First-principles data

crystal & case & theory & remark & result \\
\hline
the reaction BCl* + H* → HCl* + B* on Mo(110) & - & harmonic transition-state theory on RPBE//rev-vdW-DF2 & probably too high; only an estimate, as no saddle converged & log10 of the forward rate constant in s⁻¹ at 200 °C, per site at unit coverages -5.9; log10 of the forward rate constant in s⁻¹ at 300 °C, per site at unit coverages -2.3; log10 of the forward rate constant in s⁻¹ at 400 °C, per site at unit coverages 0.3; log10(k_rev/s⁻¹) at 300 °C, per site at unit coverages 13.1 \\
CuAu-I ordered InGaAs2 & Be_i migration, an ordered alloy, path: the lowest for long-range travel within one plane, charge +2 & DFT-PBEsol & a rival form or path lies close; not checked against measurements & lowest principal value of the elastic dipole difference, saddle point minus orientation-averaged ground state (positive = expansive) -1.1 eV; intermediate principal value of the saddle-point elastic dipole tensor relative to the orientation-averaged ground state (positive = expansive) -0.9 eV; highest principal value of the activation elastic dipole tensor (saddle point minus orientation-averaged ground state, positive for expansion) 1.9 eV \\